## NbSeTe [P1]
PET-OMat-S (machine-learned potential) results
remark: doubtful: it includes the strain energy of another functional's geometry
heat of formation: -0.6 eV per atom

## HfRh₅ intermetallic [Cmmm]
HSE results
calculated bandgap: 0.0 eV

## SnPbSeTe [P4/nmm], (001)-plane biaxial strain: -0.75%
TASK results
remark: doubtful
index of refraction n for 589 nm light: 4.139
extinction coefficient κ (λ = 589 nm): 3.018

## Ti₄NO [I4₁md]
GGA-PBEsol results
remark: without LO-TO splitting
highest-frequency Γ mode without LO–TO splitting: 625 1/cm

## C₁₀H₆O₆ [C2/c], 6 GPa
r2SCAN+rVV10 results
electron band mass: 1.89 m0

## CuOF [C2/m], keeping the AgOF lattice
PBEsol+DMFT results
largest paramagnetic-state d-shell local moment at long times: 0.002 μ_B
largest instantaneous d-shell moment m_inst: 0.224 μ_B

## iridium aluminum silicide Ir₆Al₅Si [Cmmm]
GGA-PBEsol results
lowest zone-center optical phonon frequency (negative if imaginary): 64.87 1/cm

## RuCo₅Cu₂ intermetallic [P-6m2], sheared by +2.25% between the [11-20] and [0001] axes
GGA-PBEsol results
DOS near EF (about ±0.2 eV): 0.950 states/eV per atom
spin polarization near EF: -39.56 %
max. atomic spin moment ms: 1.619 μ_B
strain energy per atom: 1.323 meV per atom
shear stress: 1.646 GPa

## sodium cadmium iodide NaCdI₃ [R-3], (0001)-plane biaxial strain: -1%
GLLB-SC results
electron band mass: 0.35 m0

## Li7Al3 [C2/m]
LDA results
remark: doubtful
DOS near EF (about ±0.2 eV): 0.280 states/eV per atom

## CsKGe2As2 [P3m1]
GGA-PBEsol results
calculated minimum vertical band gap: 0.431 eV

## mercury cadmium tin sulfide HgCd₂SnS₄ [Cmmm]
SCAN results
DOS near EF (about ±0.2 eV): 0.217 states/eV per atom

## C3H5N9 [P-1], +1% biaxial strain in the (001) plane
HISS results
electron band mass: 1.99 m0

## CuNi2IO6 [R3]
r²SCAN results
remark: doubtful
elastic modulus C44: 25.55 GPa
Hill-averaged Poisson ratio: 0.396
longitudinal acoustic velocity (polycrystalline average): 5.805 km s⁻¹
vt (polycrystal): 2.410 km s⁻¹
Debye characteristic temperature from elastic data: 368.1 K

## CrSeSO₈ [Cm]
r2SCAN+D3(BJ) results
reflectance (589 nm): 9.992 %
index of refraction n for 589 nm light: 1.915
extinction coefficient κ (λ = 589 nm): 0.112
index of refraction n for 193 nm light: 1.562
extinction coefficient κ (λ = 193 nm): 0.762

## NiCo₂ intermetallic [Fd-3m]
MACE-MPA-0 (machine-learned potential) results
bulk modulus B0: 211 GPa

## As₄N₆O [Pnnm]
HSE results
calculated bandgap: 4.0 eV

## dimorphite (As4S3) [Pnma], -1% biaxial strain in the (001) plane
mBEEF results
remark: doubtful: the cell may not be fully relaxed
calculated minimum vertical band gap: 2.527 eV

## C₆H₆TlIO₂ [P-1], keeping the C₆H₆AlIO₂ lattice
rVV10 results
mh* (harmonic average over directions): 3.531 m0

## MgHgS2 [P3m1]
HSE results
calculated bandgap: 1.8 eV

## La7YO12 [Pm], +1.6% biaxial strain in the (001) plane
HSE results
maximum first-shell La–neighbour separation r_max: 2.805 Å
εzz (z normal to the (001) plane): -1.091 %

## calcium hafnium selenide Ca₂HfSe₄ [I4/mmm]
PET-MAD-S 1.6 (machine-learned potential) results
volume per atom: 28 Å3/atom

## yttrium bismuth telluride Y₄BiTe₃ [P2/c]
PET-MAD-S 1.6 (machine-learned potential) results
volume per atom: 30 Å3/atom

## Si [P4₂/mnm]
HSE results
strong-absorption edge at α = 10 × 10⁴ cm⁻¹: 2.680 eV
reflectance (589 nm): 31.10 %
index of refraction n for 589 nm light: 3.522
extinction coefficient κ (λ = 589 nm): 0.008
index of refraction n for 193 nm light: 1.667
extinction coefficient κ (λ = 193 nm): 2.865
measured: Si (diamond, Fd-3m): refractive index = 3.4 (300 K)

## CoNi2Sn [P4/mmm]
GGA-PBEsol results
heat of formation: -0.1 eV per atom

## Ba₃NdZn₄ intermetallic [P4/mmm]
mBEEF results
magnetic moment per atom: 0.5 Bohr magnetons per atom

## L12 YAl₃ [Pm-3m]
r²SCAN results
DOS near EF (about ±0.2 eV): 0.277 states/eV per atom
⟨vF⟩: 8.927 10⁵ m/s

## N-Nb2O5 [C2/m]
r²SCAN results
heat of formation: -2.9 eV per atom
measured: Nb2O5 (phase not stated): formation enthalpy = -1901 kJ/mol (298 K)

## CdAl4P4Se [R3m]
PET-OMat-S (machine-learned potential) results
elastic modulus C11: 124.9 GPa
elastic modulus C12: 51.14 GPa
elastic modulus C13: 41.31 GPa
elastic modulus C33: 143.3 GPa
elastic modulus C44: -10.68 GPa

## BaCrMoO6 [Cm]
GGA-PBEsol results
heat of formation: -2.2 eV per atom

## Y₃Mg₄Al₂ intermetallic [C2/m]
LDA results
lowest zone-center optical phonon frequency (negative if imaginary): 69.05 1/cm

## tin molybdenum selenide SnMoSe₄ [Cm]
LDA results
DOS near EF (about ±0.2 eV): 0.392 states/eV per atom